DFT results

[LC-ωPBE-D3(BJ)/SMD//B3LYP-D4] H₂O₂ oxidation of the Si–H bond of the Si model cluster Si(SiH₃)₃–H in water, 2 further explicit waters, etchant at 1 mol/L, multistep oxidation (remark: this method missed its lab check): Gibbs energy of activation at 25 °C taken as the largest increase from the reactants or any preceding minimum = 161.9 kJ/mol, lg(k/s⁻¹) per bond from Eyring theory at 25 °C and c(etchant) = 1 mol/L = -15.6